DFT results

## RaPtO3 [Pnma]
r²SCAN results
ρ: 9.54 g/cc
decomposition energy (negative if stable): -104 meV atom⁻¹
atomisation energy per atom: 4.82 eV per atom